At the r2SCAN ΔSCF on r2SCAN+rVV10 geometries level, a surface Mo atom (bonded to 10 Mo, and to O of the adsorbate; 0.1 Å above the adsorbate-free surface's top heavy atom; one of 2 alike) beside intact adsorbed EtOH on pristine Mo(110) (adsorbed at an areal density of 0.89/nm²) shows a Mo 3d5/2 BE (vs. E_F, one-point calibration to experiment) of 227.81 eV, a ΔE_B(Mo 3d5/2) relative to the substrate line of -0.09 eV, a Mo 3d5/2 initial-state shift vs. the substrate line of 0.05 eV and a final-state (screening) contribution to the Mo 3d5/2 binding energy shift from the substrate line of -0.14 eV.